When Ca2Ir (space group Fd-3m) is calculated with r²SCAN+rVV10, the volume is 31.8 Å³ per atom.
When ditantalum silicide (space group I4/mcm) is calculated with r2SCAN meta-GGA, the volume is 16.0 Å³ per atom.